DFT results

clean W(110) surface, reaction [C2H3O2]* + MoO2Cl2 → Cl* + [C2H3O2]MoO2Cl* at a full inhibitor layer of acetic acid (bound by AcOH → C2H3O2* + ½ H2; 7.4 per nm²), 1.48 nm² surface unit cell by optB88-vdW//r2SCAN+rVV10 (remark: not checked against measurements) → reaction energy (from the separated reactants to the adsorbed products) 0.58 eV
bare TiN(100), ordered monolayer of the phosphonic acid C6H7O3P (R-PO(OH)2 → RPO3H* + ½ H2, R = phenyl), 3.2 molecules per nm², 2 per cell by rev-vdW-DF2 (remark: this kind of calculation missed its lab check; such changes were mostly too negative) → change in work function on coating -0.26 eV
gaseous ZnCl(NEtMe), name: chloro(ethylmethylamido)zinc by r2SCAN-D4//ωB97X-D3(BJ) (remark: not checked against measurements) → vertical ionization energy 7.76 eV, adiabatic ionization energy 7.58 eV, adiabatic electron affinity 0.61 eV, anion vertical detachment energy 1.98 eV
clean C54-TiSi2(001), reaction Ru(cymene)(chd) → C16H21Ru* + H* (by C-H scission; Ru(cymene)(chd) = (1,3-cyclohexadiene)(p-cymene)ruthenium), 10 Pa gas pressure, 1.57 nm² cell by transition-state theory on rev-vdW-DF2//r2SCAN+rVV10 (remark: this method missed its lab check on sticking probabilities; a higher saddle may lie on the way; the adsorbed molecule has a nearly broken bond; the slab has a lower form) → Arrhenius activation energy of the reaction from the adsorbed state (250 °C) 0.27 eV, log10 of the rate constant of the reaction from the adsorbed state in s⁻¹ (250 °C) 10.5
low quartz (silica), Ag in an interstitial position (Ag_{i}), spin magnetic moments of 1 and 0 μB in charge states +2 and +1, respectively by HISS (remark: such values missed their lab check) → emission width at 0 K (electron capture at charge +2) 0.65 eV
Ne + Bi system (two neutral atoms in free space), lowest state found, E_int/V_nn, with V_nn the nuclear repulsion energy by scalar-relativistic r2SCAN (remark: not checked against measurements; lacks spin-orbit coupling, which matters here) → screening function (2.6 Å apart) 9.39e-05, screening function (2.8 Å apart) 5.24e-05, screening function (3 Å apart) 2.79e-05, screening function (3.25 Å apart) 1.14e-05, screening function (3.5 Å apart) 3.44e-06
gas-phase dissociation Cu(acac)(PH3)⁺ → Cu(PH3) + acac⁺ (rearranged), acac: acetylacetonato by ωB97M-V//ωB97X-D3(BJ) (remark: not checked against measurements; the double hybrid and the other functionals disagree) → dissociation energy at 0 K 5.39 eV
adsorbed CH3C(CH3)O on Cu(111) by detailed balance with unit sticking on r2SCAN+rVV10//rev-vdW-DF2 (remark: the same calculation in rev-vdW-DF2 missed its lab check on binding energies) → log10 of the desorption rate constant in s⁻¹ (200 °C) 10.0, log10 of the desorption rate constant in s⁻¹ (300 °C) 11.0, log10 of the desorption rate constant in s⁻¹ (400 °C) 11.7
coincidence interface of Si-terminated NiSi2(111) with Ta-terminated WC-type TaN(0001), coincidence-site match of 7:12 surface cells, θ = 10.9°, TaN strain -1%, -1% by r2SCAN (remark: an idealized interface) → shortest Ni-N distance across the interface 4.12 Å, shortest Ni-Ta distance across the interface 3.01 Å, shortest Si-N distance across the interface 3.57 Å, shortest Si-Ta distance across the interface 2.47 Å
elementary step Rh(CH2CHCH2)3* + O* → Rh(CH2CHCH2)2(CH2CHCH)* + OH* on Rh(211) by harmonic transition-state theory on RPBE//rev-vdW-DF2 → log10 of the forward rate constant in s⁻¹ (200 °C, per site at unit coverages) -2.5, log10 of the forward rate constant in s⁻¹ (300 °C, per site at unit coverages) 0.1, log10 of the forward rate constant in s⁻¹ (400 °C, per site at unit coverages) 1.9, log10 of the backward rate constant in s⁻¹ (300 °C, per site at unit coverages) -4.3
amorphous Ta2O5 with 4.7 OH per nm², reaction O-H* + Mo(NtBu)2(NMe2)2 → O-Mo(NtBu)(NHtBu)(NMe2)2* (Mo(NtBu)2(NMe2)2 = bis(tert-butylimido)bis(dimethylamido)molybdenum), 1.27 nm² cell by HSE06-D3(BJ)//r2SCAN+rVV10 (remark: not checked against measurements; one patch of a glass that a learned potential made; the slab has a lower form) → reaction energy (from the separated reactants to the adsorbed products) -2.00 eV
MnCl2(10-14), reaction Mn(CH3)* + Cl* → Mn vacancy + MnCl(CH3)(g) at a top Mn atom (originally bonded to 5 Cl), 1.58 nm² cell by r2SCAN+rVV10 (remark: not checked against measurements) → desorption energy of the etch product 2.20 eV
gaseous Y(thd)3, thd: 2,2,6,6-tetramethyl-3,5-heptanedionato by PBE0-D3(BJ) → dipole moment 0.64 D, HOMO energy -6.44 eV, theoretical HOMO-LUMO gap 5.22 eV, zero-point energy 2220.8 kJ/mol, standard entropy at 298 K 1144 J/(mol K), harmonic wavenumber of the strongest infrared band 1632 cm-1
BaAg5 [P6/mmm], crystal structure from r2SCAN by HSE06 → product ρλ of resistivity and mean free path (constant mean free path, along a) 21.4 ×10⁻¹⁶ Ω m², product ρλ of resistivity and mean free path (constant mean free path, along c) 8.89 ×10⁻¹⁶ Ω m², product ρλ of resistivity and mean free path (constant mean free path, from the conductivity's mean over directions) 14.6 ×10⁻¹⁶ Ω m²
O-deficient, Sc-doped monoclinic HfO2 (P21/c), 6.25% of cation sites holding Sc and 1.56% of O sites empty for charge neutrality, epitaxially strained to the (001) plane of the polar phase at 0% biaxial strain, in its own lowest-energy orientation, single Hf30Sc2O63 SQS by HSE06 on r2SCAN+rVV10 geometries (remark: not checked against measurements) → theoretical band gap (counting any defect levels) 5.26 eV
diamond cubic silicon, Mo in an interstitial position (Mo_{i}), spin magnetic moments of 1 and 0 μB in charge states +1 and 0, respectively by HSE06 (remark: from an extrapolated curve; such barriers missed their lab check, and real ones can be far lower) → classical capture barrier from the configuration-coordinate curves (hole capture at charge 0) 0.16 eV
gas-phase dissociative ionization e⁻ + SiH2(OMe)2 → SiH2(OMe)⁺ + OCH3 + 2 e⁻ by r2SCAN-D4//ωB97X-D3(BJ) (remark: not checked against measurements) → thermochemical threshold energy at 0 K 11.85 eV
electron-impact ion-pair formation from gas-phase CH3F giving CH3⁺ and F⁻ by r2SCAN-D4//ωB97X-D3(BJ) (remark: not checked against measurements) → thermochemical threshold energy at 0 K 11.39 eV
Ge DB backed by three Ge atoms near the Ge(001)/SiO2 interface, 0.7 Å into the Ge from interface 1, total charge +1, reaction: Ge-H + H on an anion → bare Ge + H2 by r2SCAN (remark: one path at one site in one model; the reactants have a lower arrangement; only H's modes are counted; not checked against measurements) → zero-point correction to the forward barrier (with hydrogen) -0.144 eV, zero-point correction to the forward barrier (with deuterium) -0.102 eV, zero-point correction to the reverse barrier (with hydrogen) -0.010 eV, zero-point correction to the reverse barrier (with deuterium) -0.007 eV, zero-point correction to the reaction energy (with hydrogen) -0.134 eV, zero-point correction to the reaction energy (with deuterium) -0.095 eV
ALD surface step Ni(CH3N(CH3)CH2CHN(CH3)CH3)* → Ni* + CH3N(CH3)CH2CHN(CH3)CH3* on the Al/Ni-terminated NiAl(110) slab by r2SCAN+rVV10//rev-vdW-DF2 (remark: this method puts whole depositions too far uphill) → reaction energy (each species adsorbed separately) 0.54 eV
gas-phase dissociative electron attachment e⁻ + HMe-amd → CH3NHCNCH3 + CH3⁻, parent molecule: N,N'-dimethylacetamidine by r2SCAN-D4//ωB97X-D3(BJ) (remark: not checked against measurements) → thermochemical threshold energy at 0 K 3.60 eV
initial intermediate in the aqueous H3PO4-mediated hydrolysis of the Si-N linkage in Si(NH2)F2-NHSiH3 (a molecular model of silicon nitride), 3 further explicit waters, etchant at 1 mol/L, associative path; at this point: adduct by ωB97M-V/SMD//B3LYP-D4 → Si-N Wiberg bond order (bond to the leaving group) 0.79, intrinsic atomic orbital charge on the central Si 1.91 e, intrinsic atomic orbital charge on the leaving N -1.17 e, Si-O Wiberg bond order (new bond) 0.63
gas-phase reaction CoI → Co + I by r2SCAN-D4//PBE0-D3(BJ) (remark: spin-orbit coupling is treated only roughly) → bond dissociation enthalpy at 298 K 269.3 kJ/mol
splitting of surface-bound N2H4 into 2 surface-bound NH2 fragments on molybdenum(110) with a pre-existing bromine coverage of 6.2 atoms per nm², 1.12 nm² surface supercell by harmonic transition-state theory on optB88-vdW//rev-vdW-DF2 (remark: the same calculation in rev-vdW-DF2 missed its lab check on clean surfaces' barriers; any barrier to entering the layer is left out) → log10 of the reaction probability per collision from the gas (300 °C, if the layer doesn't block it) 0.0
the gas-phase dissociative electron attachment e⁻ + CoFCl2 → CoFCl⁻ + Cl by CCSD(T)//ωB97X-D3(BJ) (remark: not checked against measurements; spin-contaminated) → thermochemical threshold energy at 0 K -0.26 eV
gaseous OtBu, name: tert-butoxyl radical by ωB97M-V//ωB97X-D3(BJ) (remark: not checked against measurements) → vertical ionization energy 9.79 eV, adiabatic ionization energy (the cation is rearranged) 5.83 eV, vertical electron affinity 1.54 eV, anion vertical detachment energy 1.92 eV
Y2Cu2In [P4/mbm], crystal structure from r2SCAN by r2SCAN → mean Fermi velocity 4.26 ×10⁵ m/s
rutile TiO2 with 2 Al_Ti and 1 V_O per 8-f.u. cell, most stable of the arrangements considered, (100) epilayer, -1% equibiaxial strain, symmetry P1, directions of the ideal rutile lattice, one domain at 0 K, strain held constant by r2SCAN+rVV10 with PBEsol's Born charges and ε∞ (remark: this method missed its lab check; undoped rutile TiO2 comes out much too soft) → mean static permittivity 39.7, static permittivity normal to the film 30.4, static permittivity along a 30.5, static permittivity along b 28.9, static permittivity along c 59.6
MgO in the rock-salt structure with Be occupying 1 of the 16 Mg sites in the cell, (001) film coherently strained to NbN, space group Cm by LDA (remark: not checked against measurements) → theoretical band gap 4.24 eV
clean Mo(110) vs. amorphous Ta2O5 with 4.7 OH/nm², initial uptake of MoO2Br2 with no inhibitor, precursor pressure of 10 Pa by transition-state theory on rev-vdW-DF2//r2SCAN+rVV10 (no better than guessing on published processes) (remark: this method missed its lab check on sticking probabilities; first steps on ideal surfaces, not a film's selectivity; one patch of a glass that a learned potential made; the limits are for a further step that takes 1 s or no time; the slab has a lower form; this approach missed its lab check on selectivity; uptake on Mo(110) may be too high) → lower limit of log10 of the uptake rate on Mo(110) over that on Ta2O5 (550 °C) 0.0, upper limit of log10 of the uptake rate on Mo(110) over that on Ta2O5 (550 °C) 1.0
HfO2 (polar orthorhombic Pca2₁) doped with Ba on 3.12% of the cation sublattice and charge-balanced by vacancies on 1.56% of O sites, (001) epitaxial film, -2% biaxial strain, alloy modeled by one Hf31BaO63 SQS by r2SCAN+rVV10 → mean Born effective charge of Ba 2.89 e, mean Born effective charge of Hf 5.19 e, mean Born effective charge of O -2.60 e
reaction Mo(N(CH3)2)4(NH3)* → Mo(HN(CH3)2)(N(CH3)2)3(NH2)* on Mo/N-terminated β-Mo2N(001) by RPBE//rev-vdW-DF2 (remark: this method puts whole depositions too far uphill) → reaction energy (each species adsorbed separately) -1.07 eV